{"compound": "GeSe in the amorphous state", "system": "reaction Ge-Ge + CH3OH → Ge-OCH3 + H-Ge of one molecule with one Ge-Ge bond, final state, representative 2.72 Å Ge–Ge bond, attacked Ge with 2 Se + 1 Ge neighbours, leaving Ge with 2 Se + 2 Ge neighbours at 114°, 115°, 127° to the bond", "method": "r²SCAN+rVV10", "remark": "a learned potential made the glass", "q_Bader(attacked Ge) [e]": 0.98, "net atomic charge of the leaving Ge from Bader analysis [e]": 0.80, "net Bader charge on the reacting molecule's O [e]": -1.19, "atoms-in-molecules (AIM) net charge of the transferred hydrogen [e]": -0.32}
{"compound": "GeO₂ in the amorphous state", "system": "reaction Ge-O + CH3OH → Ge-OCH3 + H-O of one molecule with one Ge-O bond, product of attack on Ge with 4 O ligands, at one bond of length 1.75 Å selected for a low TS, leaving O attached to 2 Ge at 113° relative to the bond", "method": "r²SCAN+rVV10", "remark": "a learned potential made the glass; the attacked bond doesn't fully break", "q_Bader(attacked Ge) [e]": 2.52, "net atomic charge of the leaving O from Bader analysis [e]": -1.27, "net Bader charge on the reacting molecule's O [e]": -1.17, "atoms-in-molecules (AIM) net charge of the transferred hydrogen [e]": 0.68}
{"compound": "GeSe₂ in the amorphous state", "system": "reaction Ge-Se + H2O → Ge-OH + H-Se of one molecule with one Ge-Se bond, initial structure without the molecule, one site selected for a low TS, d(Ge–Se) = 2.41 Å, ∠Ge–Se–Ge = 108°, neighbors: 4 Se (attacked Ge), 2 Ge (leaving Se)", "method": "r²SCAN+rVV10", "remark": "a learned potential made the glass", "q_Bader(attacked Ge) [e]": 0.99, "net atomic charge of the leaving Se from Bader analysis [e]": -0.54}